{"compound": "adsorbate-free Co(0001)", "system": "surface Co atom (bonded to 9 Co, and to O and Cl of the adsorbate; 0.2 Å above the adsorbate-free surface's top heavy atom) beside intact adsorbed MoOCl4, at a coverage of 1.19/nm²", "method": "r2SCAN ΔSCF on r2SCAN+rVV10 geometries", "remark": "its lab check passed, but had no case like this; its calibration, in a metal, may not carry over; at best metastable, as a reacted form is lower; about the mean of a spin-split line", "Co 2p3/2 BE (vs. EF, one-point calibration to experiment) [eV]": 778.31}